DFT results

monoclinic V$_3$Se$_2$S$_2$ in Cm, #8 by DFT (LDA) (remark: doubtful: it includes the strain energy of another functional's geometry) -> energy of mixing from V3Se4 and V3S4 in the C2/m structure 8.804 meV/atom